First-principles data

Compound, Symmetry, System, Method, "Nearest-neighbour distance d_NN of V (neighbour: P), charge +1 [angstrom]", Magnitude of the V displacement from its lattice site for defect charge +1 [angstrom], "Nearest-neighbour distance d_NN of V (neighbour: P), charge 0 [angstrom]", Magnitude of the V displacement from its lattice site for defect charge 0 [angstrom], "Nearest-neighbour distance d_NN of V (neighbour: P), charge -1 [angstrom]", Magnitude of the V displacement from its lattice site for defect charge -1 [angstrom]
GaAl3P4, P-43m, "vanadium (V, which isn't a vacancy) on Al's site, an ordered alloy", r2SCAN, 2.34, 0.01, 2.39, 0.01, 2.41, 0.11